First-principles data

Crystal & Space group & Theory & Remark & Result & lab value \\
\hline
orthorhombic ClOV & Pmmn, no. 59 & DFT-r2SCAN & doubtful: it includes the strain energy of another functional's geometry & formation energy per atom -2.21 eV atom⁻¹ & formation enthalpy -138.4 kcal/mol, or -2.001 eV/atom (298 K) \\
rhombohedral ordered InSe0.5S0.5 & R3m, no. 160 & r²SCAN+D4 & - & hole conductivity effective mass (directional harmonic mean) 0.292 m₀ & - \\